Calculated properties

crystal	space group	method	remark	length of lattice vector c [Å]
PtPN3	Amm2, No. 38	DFT (PBEsol)	doubtful	10.29